Calculated properties

Formula  Symmetry  Method  Remark  m$_e$* [m_e]
ordered KCaAs$_{0.5}$P$_{0.5}$  No. 115  TASK  doubtful  0.83